First-principles data

Q: What does DD-PBE0 on HSE06 geometries give for a substitutional vanadium impurity at the silicon site next to a substitutional fluorine impurity at the carbon site in 4H-silicon carbide (4H polytype, charge +1, spin 3/2, on the hexagonal site of C and the quasi-cubic site of Si, about C1 symmetry, nucleus: Si with 4 C at 1.85 to 1.89 Å, 3.08 Å from the atom with the most spin) (remark: this charge is never the stable one; a state with opposed spins is lower; the ground state is unsure)?
A: The integrated spin magnetization in the atom's Voronoi volume is 0.021 electrons.

Q: What does HSE06 hybrid DFT give for Y on Zr's site next to a vacancy of O in HfZrO4 (Pc) (polar orthorhombic phase, Hf and Zr in alternate (001) planes, charge 0, spin 1/2, on the O site with 1 Hf and 2 Zr at a mean 2.11 Å, about C1 symmetry, nucleus: Y with 7 O at 2.20 to 3.00 Å, part of the defect, 3.82 Å from the atom with the most spin)?
A: The integrated spin magnetization in the atom's Voronoi volume is 0.200 electrons, the site-projected net spin of s character (PAW sphere) is 0.014 electrons, the p contribution to the site's PAW-sphere spin magnetisation is 0.043 electrons, the d-orbital spin population in the atom's PAW sphere is 0.057 electrons and the Nf↑ − Nf↓ in the atom's PAW sphere is 0.003 electrons.

Task: estimate the HSE06 hybrid DFT result for sodium at an interstitial site next to a substitutional sulfur impurity at the oxygen site in alpha-quartz silica (charge 0, spin 1/2, about C1 symmetry, nucleus: Si with 3 O at 1.69 to 1.73 Å and 1 S at 2.24 Å, with the most spin).
Answer: integrated spin magnetization in the atom's Voronoi volume 0.604 electrons, site-projected net spin of s character (PAW sphere) 0.141 electrons, p contribution to the site's PAW-sphere spin magnetisation 0.125 electrons and d-orbital spin population in the atom's PAW sphere 0.028 electrons

Task: estimate the r2SCAN on HSE06 geometries result for a substitutional iridium impurity at the hafnium site in m-hafnium oxide (charge -2, spin 1/2, about C1 symmetry, nucleus: Ir with 4 O at 1.93 to 2.08 Å and 1 Hf at 2.85 Å, part of the defect and with the most spin) (remark: this charge is never the stable one).
Answer: integrated spin magnetization in the atom's Voronoi volume 0.804 electrons